At the LAK ΔSCF on r2SCAN geometries level, a low-density amorphous structure of InGaZnO4 at 5.53 grams per cubic centimetre (defect-free) (remark: such values missed their lab check; a learned potential made the glass) shows a change in the mean binding-energy difference O 1s less In 3d (relative to crystalline In2O3, highest of 8 quenched samples) of 0.29 eV, a 1σ variation of the shift in mean ΔBE(O 1s − In 3d) across 8 quenched models of 0.10 eV, a change in the mean binding-energy difference O 1s less Zn 2p (relative to crystalline ZnO, mean over 8 quenched samples) of -0.28 eV, a change in the mean binding-energy difference O 1s less Zn 2p (relative to crystalline ZnO, lowest of 8 quenched samples) of -0.43 eV, a change in the mean binding-energy difference O 1s less Zn 2p (relative to crystalline ZnO, highest of 8 quenched samples) of -0.09 eV and a 1σ variation of the shift in mean ΔBE(O 1s − Zn 2p) across 8 quenched models of 0.11 eV.